[HISS] Ga_i near the a-HfO2/a-In3GaZn2O8 interface, 3.5 Å into the amorphous HfO2 from interface 1, bonded to 5 O at charge +3, bonded to 1 Hf + 3 O at charge +1 (remark: one site in one model; shallow levels aren't counted): only stable charge state within the gap of amorphous In3GaZn2O8 = 3 e